DFT (PBEsol) run on RbKS in F-43m finished: static dielectric constant = 6.3
r2SCANh run on Zr3TiS8 in R-3m (remark: doubtful: it includes the strain energy of another functional's geometry) finished: energy of mixing from TiS2 and ZrS2 in the Fd-3m structure = 10.38 meV/atom
r2SCAN meta-GGA run on In5GaSb5As in P3m1 finished: density = 5.558 g/cm³, mean distance to the nearest neighbour = 2.743 Å, lattice constant a = 4.537 Å, lattice constant c = 22.24 Å, mean distance from the Sb site to its 4 nearest neighbours = 2.794 Å
HSE12 run on MgHgS2 in R3m, at the lattice parameters of MgCdS2 finished: calculated band gap = 2.05 eV
HSE06 hybrid DFT run on V3Al in P4/mmm, -0.8% isotropic strain within the (100) plane finished: calculated band gap = 0.00 eV; vs experiment: unstrained V3Al (phase not stated): band gap 0 eV (a metal, no gap)
r2SCAN+D3(BJ) run on NaO2Cl in C2/c, +1% uniaxial strain along [001] finished: energy relative to the unstrained cell = 0.247 meV/atom, uniaxial stress, positive in tension = 0.557 GPa
DFT-LDA run on InAl3PSb3 in R3m finished: volume = 27.2 Å³/atom
PET-OMat-S (machine-learned potential) run on WHfNbO6 in P312 finished: volume = 12.5 Å³/atom